Simulation summary

- copper dialuminide in I4/mcm, freestanding 0.75-nm-thick (101)-oriented thin film, 12-atomic-layer slab, both surfaces Al-terminated, unrelaxed spacing of 0.34 Å to the subsurface Cu layer, T = 300 K, transport along [010]: PBEsol on rescaled r2SCAN geometries (remark: not checked against measurements) ballistic Landauer conductance per width 6.67 G₀/nm, conductance per unit cross-section in the ballistic limit 0.688 ×10¹⁵ S/m², area-normalized ballistic conductance relative to bulk 0.721, conductivity relative to bulk at the same constant relaxation time 0.487
- trimolybdenum silicide in Pm-3n, freestanding 0.67-nm-thick (100)-oriented thin film, 5-layer slab, Mo/Si-terminated on both sides, transport along the lower-conductivity in-plane <100> direction at 300 K: PBEsol + non-self-consistent spin-orbit coupling on rescaled r2SCAN geometries (remark: not checked against measurements) ballistic electrical conductance per unit width with a rigid -0.2 eV shift of the Fermi level 6.00 G₀/nm, ballistic electrical conductance per unit width with a rigid -0.1 eV shift of the Fermi level 6.42 G₀/nm, ballistic electrical conductance per unit width with a rigid +0.1 eV shift of the Fermi level 6.59 G₀/nm, ballistic electrical conductance per unit width with a rigid +0.2 eV shift of the Fermi level 6.97 G₀/nm
- TiSi2 in Fddd, free-standing 2.98 nm thick (001) film, with a the shortest axis and c the longest, 14 atomic layers, 300 K, current along [100]: PBEsol on rescaled r2SCAN geometries (remark: not checked against measurements) ballistic Landauer conductance per width 21.0 G₀/nm, conductance per unit cross-section in the ballistic limit 0.547 ×10¹⁵ S/m², area-normalized ballistic conductance relative to bulk 0.813, conductivity relative to bulk at the same constant relaxation time 0.653
- Pt in Fm-3m, free-standing 0.78 nm thick (100) film, 4 atomic layers, 300 K, current along [011]: r2SCAN on rescaled PBEsol geometries (remark: not checked against measurements) ballistic electrical conductance per unit width with a rigid -0.2 eV shift of the Fermi level 15.5 G₀/nm, ballistic electrical conductance per unit width with a rigid -0.1 eV shift of the Fermi level 15.7 G₀/nm, ballistic electrical conductance per unit width with a rigid +0.1 eV shift of the Fermi level 14.4 G₀/nm, ballistic electrical conductance per unit width with a rigid +0.2 eV shift of the Fermi level 12.6 G₀/nm